First-principles data

## Mo(110) surface with adsorbed Mo(acac)2, acac: acetylacetonate
rev-vdW-DF2 results
maximum Mo-O bond length within the adsorbate: 2.10 Å
maximum C-O bond length within the adsorbate: 1.41 Å